With r2SCAN+rVV10, we obtain for BaAc5Sb2Te3S in P4/mmm a surface energy of the most stable facet and termination of 0.66 J m⁻² and a Φ (lowest-energy face, lowest-energy termination) of 1.21 eV. Calculations on lithium orthovanadate in #31 with r2SCAN+U yield a shear modulus of elasticity of 36 GPa and a modulus of elasticity of 93 GPa. With RPBE, we obtain for the (011) surface of AlB2Co2 in #12 an adsorption energy of atomic hydrogen at the GGA-RPBE level of -0.15 eV, an adsorption energy of atomic nitrogen at the GGA-RPBE level of -0.27 eV and a hydrogen adsorption energy minus nitrogen adsorption energy calculated with the RPBE functional of 0.12 eV. Calculations on the (001) surface of B36Cd2Hf6Hg4Sc15 in #12 (slab: large) with the study of adsorption in BEEF-vdW (on RPBE's structures) yield a BEEF-vdW error estimate for E_ads(O) of 0.24 eV. Calculations on the (010) surface of B3NiSc in #63 with r2SCAN meta-GGA (remark: on (010), with the saddle 0.47 eV below the gas) yield a r2SCAN E_act for surface dissociation of H2S (gas-phase initial state) of 0.00 eV. Calculations on Cu2Ga2GeS8Si in #1 with HSE06 hybrid DFT yield a volume per atom of 20.6 Å³ per atom. With r2SCAN meta-GGA, we obtain for the (321) surface of Ag3CdO4 in #218 a specific surface energy of 0.88 J m⁻². With r2SCAN+U, we obtain for a neutral vacancy on the O sublattice in CrGeLiO4 in #91 a change in net spin moment caused by a single vacancy of 0.00 μ_B.